Calculated properties

- (11-20) AsB3P2 surface (P3m1, trigonal), 9.8 Å slab: PET-OMat-S (machine-learned potential) surface formation energy 1.66 J m-2
- (100) K2O4PTl surface (Imm2, orthorhombic), 11.3 Å slab: MACE-MPA-0 (machine-learned potential) surface formation energy 0.34 J m-2
- BeZnTe2, (010) film, about 8 Å thick ({11-20} on the underlying hexagonal axes): rev-vdW-DF2 calculated smallest valence-to-conduction band gap at the same k-point 2.463 eV
- (010) InN6Sc2Y3 surface (Cmmm, orthorhombic), 21.3 Å slab: HSEsol calculated smallest valence-to-conduction band gap at the same k-point 1.298 eV
- Mg2PtSn (P4/mmm), Cu substituting for Pt, 1 in 8: sX-LDA N(E) within ~0.4 eV of E_F 0.295 states/eV per atom
- Ca5LaN4 (C2/m), (010) surface, 3.6 Å film: r²SCAN+SOC N(E) within ~0.2 eV of E_F 0.239 states/eV per atom
- ordered CdS0.5Te0.5 (P3m1, trigonal), neutral antisite tellurium on the cadmium sublattice (Te_Cd) (site 4 of 6), relative to the pure elements, supercell of 36 atoms: PBEsol defect formation energy 2.05 eV
- Ca2Ni3RhSb4 (P-4m2, tetragonal), neutral vacancy on the antimony sublattice (V_Sb) (site 3 of 3), cell size N_atoms = 30: r²SCAN+rVV10 N(E) within ~0.4 eV of E_F 0.569 states/eV per atom
- Zr3Ni (Cmcm), (110) surface, 12.3 Å film: PBEsol calculated band-gap energy 0.00 eV
- HfMo2TiV3 (C2/m, monoclinic): HSE06 formation energy per atom 0.08 eV/atom
- IrMo6Nb8Ru (Fmmm, orthorhombic): r2SCAN V/N 16.5 Å³ per atom
- CaZn (R-3m, rhombohedral), aluminum atom occupying a zinc lattice site (Al_Zn), site fraction 1/14: HSE06 N(E) within ~0.4 eV of E_F 0.593 states/eV per atom
- (100) AcNaPb2S4 surface (I4/mmm, tetragonal), 5.9 Å slab: r2SCAN valence band maximum below the vacuum level 4.56 eV
- Ba2SbAs (Cm): PBEsol V/N 35.2 Å³ per atom
- Cl6KNa2Y (R3, rhombohedral), oxygen atom occupying a chlorine lattice site (O_Cl) (site 1 of 2), site fraction 1/18: r2SCAN substitution energy E_sub 2.27 eV
- ilmenite-type O3SnZn, silver atom occupying a tin lattice site (Ag_Sn), site fraction 1/8: PBEsol M_tot per cell 1 μB, max. atomic spin moment m_s 0.335 μB